First-principles data

Crystal; Space group; Method; Refractive indices for light polarised (along b); Refractive indices for light polarised (at θ = 54° from z and φ = 0° from x); Refractive indices for light polarised (at θ = 36° from z and φ = 180° from x)
Li2In2SiS6; Cc; r²SCAN; 2.086; 2.164; 2.237